Simulation summary

compound; symmetry; functional; cohesive energy with spin-orbit coupling [eV/atom]
α-Hf(HPO4)2·H2O; -; r2SCAN+rVV10; 5.25
PtIrO4; I41md; DFT-r2SCAN; 4.61
TaCuRb2S4; Fddd; r2SCAN+rVV10; 4.51
yttrium titanium tantalum oxide (YTiTaO6); P-31c; DFT-r2SCAN; 7.15
Li2PtS2; Immm; DFT-r2SCAN; 3.89
zinc tantalate (ZnTa2O6); Imm2; DFT-r2SCAN; 6.47
OsLuH5; Cmcm; DFT-r2SCAN; 3.82
PtZn3Rb2F12; R-3m; DFT-r2SCAN; 3.64
IrTiLiSi; F-43m; DFT-r2SCAN; 5.23
TaHfO3N; P21; DFT-r2SCAN; 7.41
LuCuW2O8; P2/c; DFT-r2SCAN; 6.27
IrMn2S6; P-1; r2SCAN+rVV10; 4.21